Task: estimate the r2SCAN result for the (001) surface of BiSc6Te4 (Cmcm).
Answer: work function Φ 2.87 eV

Task: estimate the r2SCAN result for ZrCa6S8 (Fm-3m, No. 225).
Answer: average volume per atom 24.1 Å³/atom